r²SCAN+rVV10 run on K₃YI₆ (#146) finished: calculated band-gap energy = 3.96 eV
r²SCAN run on BaCo2Ge2 (I4/mmm) finished: mean atomic volume = 20.2 Å^3/atom